Crystal  Space group  Case  expt.  Theory  Remark  Result
rhombohedral Li₂NaSb  R3m  -  -  LDA+SOC  doubtful  directional harmonic mean hole mass ⟨1/mh*⟩⁻¹ 0.187 mₑ
K2NiF4-type dicalcium silicate  -  +3% isotropic strain within the (100) plane  -  MACE-MPA-0 (machine-learned potential)  -  total energy per atom referenced to zero strain 17.30 meV/atom; average of the two in-plane principal stresses (tension taken as positive) 7.876 GPa
tetragonal RbCsTeF₄Br₂  I4̄m2  -  -  TASK  doubtful  directional harmonic mean hole mass ⟨1/mh*⟩⁻¹ 1.098 mₑ
Pb3Zr2SnO9  P3m1  -  -  SevenNet-0+D3(BJ) (machine-learned potential)  -  K0 125 GPa
tetragonal ZnCu₂Ni  P4/mmm  -  -  DFT (PBEsol)  -  intrinsic resistivity at 300 K 3.8 μΩ·cm
NiZrGe half-Heusler  -  +3% isotropic strain within the (001) plane  -  MS2  -  calculated lowest direct bandgap 0.965 eV
orthorhombic Nb₂ZrC  Cmmm  -  -  DFT-LDA  doubtful: it includes the strain energy of another functional's geometry  formation enthalpy -0.38 eV/atom
tetragonal Zn₃Au₂Rh  P4/mmm  -  -  DFT (PBEsol)  -  cell volume per atom 14.6 Å³/atom
TaNbMo6  P4/mmm  +2% biaxial strain in the (100) plane, other dimensions held  -  DFT (PBEsol)  -  lowest optical-branch frequency at the BZ center (negative for an imaginary mode) 121.1 cm-1
rhombohedral In₄ZnCdO₈  R3m  +1.6% isotropic strain within the (0001) plane  -  DFT (PBEsol)  without LO-TO splitting  maximum zone-center phonon frequency (no LO-TO splitting) 596 cm-1
monoclinic Mn₂CaP₂  P2₁/m  -  -  r2SCAN meta-GGA  doubtful  cell volume per atom 17.9 Å³/atom
tetragonal CuCaO₂  P4/mmm  +3% biaxial (100) strain at constant perpendicular cell length  unstrained CuCaO2 (P4/mmm): band gap 1.5 eV  HSE06 hybrid DFT  -  calculated VBM–CBM gap 0.00 eV
monoclinic ZrBa₂Li₂Se₃S₂  C2/m  -  -  DFT-LDA  doubtful: it includes the strain energy of another functional's geometry  formation enthalpy -1.71 eV/atom
Ge2Si  P-3m1  +1.5% biaxial strain in the (0001) plane, other dimensions held  -  r2SCANh  -  calculated VBM–CBM gap 0.96 eV
hexagonal vanadium monoselenide  P6̄m2  -  -  HSE06 hybrid DFT  -  lowest optical-branch frequency at the BZ center (negative for an imaginary mode) 318.3 cm-1
monoclinic CdRuCaH₆  Cm  -  -  PET-OMAD-S+D3(BJ) (machine-learned potential)  -  lowest optical-branch frequency at the BZ center (negative for an imaginary mode) -38.90 cm-1
rhombohedral HfYN₂  R3̄m  -  -  DFT (PBEsol)  -  Debye temperature from elastic constants 581.4 K
trigonal Te₄As₃PI₄  P3m1  +1.6% uniaxial strain parallel to [11̄00]  -  DFT-LDA  -  total energy per atom referenced to zero strain 1.366 meV/atom; stress along the uniaxial loading direction (positive for tension) 0.951 GPa
tetragonal LiBSe₂  I4̄2d  at 1.5 GPa  -  DFT (PBEsol)  -  low-frequency dielectric constant 8.4
Pb2Sn2Se3Te  Pmmm  -  -  DFT (PBEsol)  -  calculated VBM–CBM gap 0.00 eV
hexagonal Ru₃Hf₃BP₂  P6̄2m  -  -  DFT (PBEsol)  -  cell volume per atom 14.0 Å³/atom
Ca3Li2Al  P4/mmm  -  -  r2SCAN meta-GGA  -  formation enthalpy -0.08 eV/atom
tetragonal GaZr  P4/mmm  -  -  BEEF-vdW  -  N(E) within ~0.2 eV of EF 0.678 states/eV per atom; average band velocity magnitude at EF 5.434 10⁵ m/s; ħω_p (directional average) 5.750 eV; bare in-plane plasma frequency ωp,ab 6.229 eV; ħω_p,c 4.644 eV; direction-averaged ρλ 9.463 10⁻¹⁶ Ω m²
BaCo2F6  P-31m  +0.8% uniaxial strain along [11-20]  -  PBEsol+U  -  largest atomic spin magnetic moment 2.773 μB